Q: What does r²SCAN give for Hf6ZnAs2 [P-62m]?
A: The formation energy from the elements is -0.7 eV/atom.

Q: What does r²SCAN give for hexagonal YbRh6As4 [P-6m2]?
A: The formation energy from the elements is -0.7 eV/atom.

Task: estimate the r²SCAN result for rhombohedral La6Mg3N [R-3m].
Answer: formation energy from the elements -0.3 eV/atom

Q: What does r²SCAN give for tetragonal Zr2Pt2AlBi [I-42d]?
A: The formation energy from the elements is -1.0 eV/atom.

Q: What does r2SCAN+U give for monoclinic molybdenum tris(metaphosphate) [Cc]?
A: The formation energy from the elements is -2.4 eV/atom.

Q: What does r²SCAN give for tetragonal ZrV4Mn5 [P4/mmm]?
A: The formation energy from the elements is -0.2 eV/atom.

Q: What does r²SCAN give for Zr3Rh2Cu [P4/mmm]?
A: The formation energy from the elements is -0.6 eV/atom.

Q: What does r²SCAN give for tetragonal Hf2ZrRh [P4/mmm]?
A: The formation energy from the elements is -0.5 eV/atom.

Task: estimate the r²SCAN result for hexagonal Sc6RhSn2 [P-62m].
Answer: formation energy from the elements -0.7 eV/atom

Q: What does r²SCAN give for orthorhombic Mn3Co4Ge6 [Cmm2]?
A: The formation energy from the elements is -0.1 eV/atom.

Q: What does r2SCAN+U give for cubic NiHfF6 [Fm-3m]?
A: The formation energy from the elements is -3.4 eV/atom.

Q: What does r2SCAN+U give for trigonal Sr3Ta2MoO9 [P-3m1]?
A: The formation energy from the elements is -3.1 eV/atom.

Task: estimate the r²SCAN result for rhombohedral Sc6UO12 [R-3].
Answer: formation energy from the elements -3.7 eV/atom

Task: estimate the r2SCAN+rVV10 result for monoclinic Ag2PoBr8 [C2/m].
Answer: formation energy from the elements -0.3 eV/atom

Q: What does r²SCAN give for hexagonal La6RuGe2 [P-62m]?
A: The formation energy from the elements is -0.6 eV/atom.

Q: What does r2SCAN+rVV10 give for monoclinic AgBiCl4 [C2/c]?
A: The formation energy from the elements is -1.0 eV/atom.

Task: estimate the r2SCAN+rVV10 result for rhombohedral SrY4Se5 [R-3m].
Answer: formation energy from the elements -2.1 eV/atom

Task: estimate the r²SCAN result for monoclinic Rb2RaCd2O4 [C2/m].
Answer: formation energy from the elements -1.5 eV/atom

Task: estimate the r2SCAN+rVV10 result for Cu5PdCl12 [P-1].
Answer: formation energy from the elements -0.8 eV/atom

Q: What does r²SCAN give for orthorhombic YAg3Al2 [Cmcm]?
A: The formation energy from the elements is -0.2 eV/atom.

Task: estimate the r2SCAN+rVV10 result for monoclinic C11H11F2NO3 [P2_1].
Answer: formation energy from the elements -0.5 eV/atom

Q: What does r²SCAN give for tetragonal Sc3Mg2Ag [P4/mmm]?
A: The formation energy from the elements is -0.1 eV/atom.

Q: What does r²SCAN give for orthorhombic Sr7Ag2Au2 [Imm2]?
A: The formation energy from the elements is -0.4 eV/atom.

Task: estimate the r²SCAN result for orthorhombic Ta12Sn3As [Pmmm].
Answer: formation energy from the elements -0.1 eV/atom

Q: What does r²SCAN give for monoclinic Rb2Tl2PoO6 [C2/m]?
A: The formation energy from the elements is -1.1 eV/atom.

Q: What does r²SCAN give for orthorhombic Rb2OsF8 [Imm2]?
A: The formation energy from the elements is -2.3 eV/atom.

Task: estimate the r2SCAN+rVV10 result for orthorhombic Rb2KLiTe2 [Ibam].
Answer: formation energy from the elements -1.2 eV/atom

Task: estimate the r²SCAN result for Mn2Ru [Fd-3m].
Answer: formation energy from the elements 0.2 eV/atom

Task: estimate the r²SCAN result for LaCoSn2 [Cmcm].
Answer: formation energy from the elements -0.5 eV/atom

Task: estimate the r2SCAN+rVV10 result for monoclinic Ba6Si2HBr3 [C2/m].
Answer: formation energy from the elements -1.2 eV/atom

Q: What does r²SCAN give for tetragonal Ni5Rh4 [I4/mmm]?
A: The formation energy from the elements is 0.0 eV/atom.

Q: What does r2SCAN+rVV10 give for rhombohedral Na2LiNpI6 [R3]?
A: The formation energy from the elements is -1.4 eV/atom.